First-principles data

formula & case & method & remark & NQCC C_Q for ¹⁷O [MHz] \\
\hline
non-crystalline InGaZnO$_4$ formed by cooling at 270 kelvin per picosecond & O atom (bonded to 2 In, 1 Ga and 1 Zn; 2.61 Å from the defect) at an O vacancy (charge +2; the missing O was bonded to 3 In and 1 Ga; nearest metals In at 2.2 Å, In at 2.3 Å, Ga at 2.3 Å, In at 2.7 Å and In at 3.4 Å) & LAK on r2SCAN geometries & such values missed their lab check; a learned potential made the glass; the structure isn't a minimum in HSE06 & -1.07 \\